DFT results

formula; symmetry; system; method; density of states N(E) averaged over approximately EF ± 0.4 eV [states/eV per atom]
monoclinic Ga3NPSb; C2; tellurium-for-antimony substitution (Te_Sb), 1 out of 5; HISS; 0.105